Crystal; Symmetry; System; Functional; Remark; Result; experiment
α-GeTe; R3m; -3% biaxial strain in the (0001) plane; DFT (PBE); without LO-TO splitting; maximum zone-center phonon frequency (no LO-TO splitting) 154 1/cm; unstrained GeTe (rhombohedral, R3m): highest zone-centre phonon 122 cm⁻¹ (A1 mode, Raman)
fcc Zr; -; -; DFT (PBEsol); -; bulk resistivity at room temperature 30.9 micro-ohm cm; Zr (P63/mmc): resistivity 42.9 μΩ cm (298 K)